DFT results

[r²SCAN+rVV10] zinc-blende CdTe [F-43m], Ge on Cd's site: germanium Bader net charge at a total defect charge of +2 = 0.52 e, germanium Bader net charge at a total defect charge of +1 = 0.49 e, germanium Bader net charge at a total defect charge of 0 = 0.49 e